hafnium tantalum niobium carbide HfTaNbC3 [P-3m1, #164]; PET-OMat-S (machine-learned potential); shear modulus (Hill average): 179.4 GPa; Young's modulus (Hill average): 442.0 GPa; elastic constant C11: 503.5 GPa; elastic constant C12: 145.6 GPa; elastic constant C13: 175.8 GPa; elastic constant C33: 473.3 GPa
Cd2HgZnS4 [P-4m2]; Stillinger-Weber (force field); shear modulus (Hill average): 32.08 GPa; Young's modulus (Hill average): 83.31 GPa; elastic constant C11: 123.1 GPa; elastic constant C12: 37.12 GPa; elastic constant C13: 49.36 GPa; elastic constant C33: 102.6 GPa
intermetallic SrAgPt2Sn [I-4m2, #119]; PET-MAD-S 1.6 (machine-learned potential); shear modulus (Hill average): 22.46 GPa; Young's modulus (Hill average): 62.29 GPa; elastic constant C11: 107.4 GPa; elastic constant C12: 69.48 GPa; elastic constant C13: 87.04 GPa; elastic constant C33: 149.1 GPa
MgZn3Se3Te [Amm2, #38]; PET-MAD-S 1.6 (machine-learned potential); shear modulus (Hill average): 24.84 GPa; Young's modulus (Hill average): 64.47 GPa; Poisson's ratio (Hill average): 0.298; longitudinal speed of sound in a polycrystal: 4.218 km/s; transverse speed of sound in a polycrystal: 2.263 km/s; elastic Debye temperature: 257.2 K
cesium lithium mercury fluoride CsLiHgF6 [P312, #149]; PET-MAD-S 1.6 (machine-learned potential); shear modulus (Hill average): 8.19 GPa; Young's modulus (Hill average): 22.26 GPa; elastic constant C11: 36.86 GPa; elastic constant C12: 21.44 GPa; elastic constant C13: 18.74 GPa; elastic constant C33: 44.32 GPa
Al2TeSSe [Cc, #9]; SevenNet-l3i5 (machine-learned potential); shear modulus (Hill average): 11.14 GPa; Young's modulus (Hill average): 28.47 GPa; Poisson's ratio (Hill average): 0.278; longitudinal speed of sound in a polycrystal: 3.319 km/s; transverse speed of sound in a polycrystal: 1.840 km/s; elastic Debye temperature: 197.4 K
HgSnS [Pmn21]; r²SCAN; shear modulus (Hill average): 5.42 GPa; Young's modulus (Hill average): 14.61 GPa; Poisson's ratio (Hill average): 0.348; longitudinal speed of sound in a polycrystal: 1.867 km/s; transverse speed of sound in a polycrystal: 0.901 km/s
Cd4HgS5 [R3m]; PET-OMat-S (machine-learned potential); shear modulus (Hill average): 17.86 GPa; Young's modulus (Hill average): 48.13 GPa; elastic constant C11: 82.32 GPa; elastic constant C12: 40.49 GPa; elastic constant C13: 35.15 GPa; elastic constant C33: 87.03 GPa
Zr2WAu [Fm-3m]; EAM (force field); shear modulus (Hill average): 25.95 GPa; Young's modulus (Hill average): 73.76 GPa; elastic constant C11: 159.7 GPa; elastic constant C12: 154.0 GPa; elastic constant C44: 73.45 GPa; Poisson's ratio (Hill average): 0.421
cubic titanium(IV) sulfide [Fd-3m, #227]; GGA-PBEsol; shear modulus (Hill average): 31.50 GPa; Young's modulus (Hill average): 78.79 GPa; elastic constant C11: 82.76 GPa; elastic constant C12: 37.58 GPa; elastic constant C44: 39.36 GPa; Poisson's ratio (Hill average): 0.251
Ba2CaGeTe4 [P2/m, #10]; SevenNet-l3i5 (machine-learned potential); shear modulus (Hill average): 16.94 GPa; Young's modulus (Hill average): 43.04 GPa; Poisson's ratio (Hill average): 0.270; longitudinal speed of sound in a polycrystal: 3.268 km/s; transverse speed of sound in a polycrystal: 1.834 km/s; elastic Debye temperature: 182.4 K
GaB3P3Sb [Cm, #8]; GGA-PBEsol; shear modulus (Hill average): 96.57 GPa; Young's modulus (Hill average): 229.6 GPa; Poisson's ratio (Hill average): 0.189; Vickers hardness (empirical estimate): 14.58 GPa; longitudinal speed of sound in a polycrystal: 7.573 km/s; transverse speed of sound in a polycrystal: 4.690 km/s
Y3ScAs3S [Amm2, #38]; PET-OMAD-S (machine-learned potential); shear modulus (Hill average): 54.71 GPa; Young's modulus (Hill average): 135.9 GPa; highest zone-centre vibration of the computed cell: 278.1 cm⁻¹; energy of mixing from Sc4As3S and Y4As3S in the Cmmm structure: 20.17 meV/atom; Poisson's ratio (Hill average): 0.242; longitudinal speed of sound in a polycrystal: 5.476 km/s
TaPt6Al [P4/mmm]; MACE-MPA-0 (machine-learned potential); shear modulus (Hill average): 93.64 GPa; Young's modulus (Hill average): 250.4 GPa; elastic constant C11: 365.2 GPa; elastic constant C12: 204.4 GPa; elastic constant C13: 204.9 GPa; elastic constant C33: 348.7 GPa
silver mercury indium sulfide AgHg2InS4 [I-42m, #121]; GGA-PBEsol; shear modulus (Hill average): 15.90 GPa; Young's modulus (Hill average): 43.94 GPa; elastic constant C11: 73.56 GPa; elastic constant C12: 56.16 GPa; elastic constant C13: 55.87 GPa; elastic constant C33: 72.83 GPa
InAlGa2As2Sb2 [Pm, #6]; PET-OMAD-S (machine-learned potential); shear modulus (Hill average): 27.08 GPa; Young's modulus (Hill average): 69.53 GPa; highest zone-centre vibration of the computed cell: 327.4 cm⁻¹; energy of mixing from InGa3As2Sb2 and InAl3As2Sb2 in the Pm structure: 1.950 meV/atom; Poisson's ratio (Hill average): 0.284; Vickers hardness (empirical estimate): 4.088 GPa
magnesium zinc silicide MgZn7Si4 [P-43m, #215]; PET-OMat-S (machine-learned potential); shear modulus (Hill average): 20.13 GPa; Young's modulus (Hill average): 54.57 GPa; highest zone-centre vibration of the computed cell: 324.6 cm⁻¹; energy of mixing from Mg2Si and Zn2Si in the Fm-3m structure: 7.853 meV/atom; Poisson's ratio (Hill average): 0.356; longitudinal speed of sound in a polycrystal: 4.401 km/s
titanium zinc indium carbide Ti4ZnInC2 [P-6m2, #187]; PET-OMAD-S (machine-learned potential); shear modulus (Hill average): 76.94 GPa; Young's modulus (Hill average): 191.8 GPa; elastic constant C11: 258.1 GPa; elastic constant C12: 79.73 GPa; elastic constant C13: 63.55 GPa; elastic constant C33: 212.0 GPa
K6OPo2 [P-3m1, #164]; PET-MAD-S 1.6 (machine-learned potential); shear modulus (Hill average): 10.92 GPa; Young's modulus (Hill average): 26.96 GPa; elastic constant C11: 35.33 GPa; elastic constant C12: 6.61 GPa; elastic constant C13: 10.10 GPa; elastic constant C33: 28.09 GPa
K2YO6Br [Fm-3m, #225]; GGA-PBEsol; shear modulus (Hill average): 81.27 GPa; Young's modulus (Hill average): 199.8 GPa; elastic constant C11: 261.1 GPa; elastic constant C12: 54.11 GPa; elastic constant C44: 69.09 GPa; Poisson's ratio (Hill average): 0.230
LaAg2Au2In [Imm2]; GGA-PBEsol; shear modulus (Hill average): 32.85 GPa; Young's modulus (Hill average): 89.14 GPa; highest zone-centre vibration of the computed cell: 218.9 cm⁻¹; Poisson's ratio (Hill average): 0.357; longitudinal speed of sound in a polycrystal: 3.553 km/s; transverse speed of sound in a polycrystal: 1.677 km/s
Al4P2AsSb [Pmm2, #25]; GFN1-xTB (tight binding); shear modulus (Hill average): 28.51 GPa; Young's modulus (Hill average): 75.32 GPa; Poisson's ratio (Hill average): 0.321; Vickers hardness (empirical estimate): 4.305 GPa; longitudinal speed of sound in a polycrystal: 5.616 km/s; transverse speed of sound in a polycrystal: 2.884 km/s
rubidium indium selenide RbInSe [Cmcm, #63]; GGA-PBEsol; shear modulus (Hill average): 11.37 GPa; Young's modulus (Hill average): 29.47 GPa; Poisson's ratio (Hill average): 0.295; longitudinal speed of sound in a polycrystal: 2.889 km/s; transverse speed of sound in a polycrystal: 1.556 km/s; elastic Debye temperature: 161.4 K
barium nickel tin antimonide BaNiSnSb [Cmcm, #63]; MACE-MPA-0 (machine-learned potential); shear modulus (Hill average): 21.37 GPa; Young's modulus (Hill average): 56.53 GPa; Poisson's ratio (Hill average): 0.323; longitudinal speed of sound in a polycrystal: 3.458 km/s; transverse speed of sound in a polycrystal: 1.770 km/s; elastic Debye temperature: 197.8 K
KBSiS4 [I-4]; GGA-PBEsol; shear modulus (Hill average): 11.11 GPa; Young's modulus (Hill average): 30.62 GPa; elastic constant C11: 81.30 GPa; elastic constant C12: 28.90 GPa; elastic constant C13: 29.52 GPa
radium thallium tantalum oxide Ra2TlTaO6 [Fm-3m, #225]; GGA-PBEsol; shear modulus (Hill average): 63.79 GPa; Young's modulus (Hill average): 165.9 GPa; elastic constant C11: 217.2 GPa; elastic constant C12: 99.07 GPa; elastic constant C44: 67.15 GPa
InGaAlBSb4 [I-4, #82]; PET-OMAD-S (machine-learned potential); shear modulus (Hill average): 30.46 GPa; Young's modulus (Hill average): 77.54 GPa; elastic constant C11: 86.19 GPa; elastic constant C12: 45.97 GPa; elastic constant C13: 41.55 GPa; elastic constant C33: 82.07 GPa
yttrium scandium tungsten oxide YSc5WO12 [P1, #1]; PET-MAD-S 1.6 (machine-learned potential); shear modulus (Hill average): 77.03 GPa; Young's modulus (Hill average): 200.2 GPa; highest zone-centre vibration of the computed cell: 819.7 cm⁻¹; energy of mixing from Sc6WO12 and Y6WO12 in the R-3 structure: 6.449 meV/atom; Poisson's ratio (Hill average): 0.300; longitudinal speed of sound in a polycrystal: 7.230 km/s
In3AlP2Sb2 [Cm]; GGA-PBEsol; shear modulus (Hill average): 27.49 GPa; Young's modulus (Hill average): 70.90 GPa; Poisson's ratio (Hill average): 0.289; Vickers hardness (empirical estimate): 4.151 GPa; longitudinal speed of sound in a polycrystal: 4.316 km/s; transverse speed of sound in a polycrystal: 2.349 km/s
ZnAl2SnN4 [I-4]; MACE-MPA-0+D3(BJ) (machine-learned potential); shear modulus (Hill average): 85.24 GPa; Young's modulus (Hill average): 220.6 GPa; elastic constant C11: 239.9 GPa; elastic constant C12: 149.1 GPa; elastic constant C13: 147.4 GPa; elastic constant C33: 238.4 GPa
lanthanum ruthenium arsenide LaRuAs2 [R-3m, #166]; PET-MAD-S 1.6 (machine-learned potential); shear modulus (Hill average): 35.10 GPa; Young's modulus (Hill average): 92.96 GPa; elastic constant C11: 187.3 GPa; elastic constant C12: 86.48 GPa; elastic constant C13: 70.67 GPa; elastic constant C33: 76.06 GPa
Ga2Al2As3Bi [Cmm2]; GGA-PBEsol; shear modulus (Hill average): 33.77 GPa; Young's modulus (Hill average): 85.50 GPa; Poisson's ratio (Hill average): 0.266; longitudinal speed of sound in a polycrystal: 4.497 km/s; transverse speed of sound in a polycrystal: 2.539 km/s; elastic Debye temperature: 288.1 K